compound; symmetry; system; functional; result
H2Ti6O13; C2/m; neutral Ti vacancy (site 3 of 3), 42-atom cell; r2SCAN+D3(BJ); calculated gap between filled and empty levels 0.998 eV
MgSc₂GeO₆; R3; antimony dopant on a germanium site, 25% Sb-doped; AM05; "calculated widest gap near the Fermi level 2.698 eV; calculated gap between filled and empty levels 0.169 eV"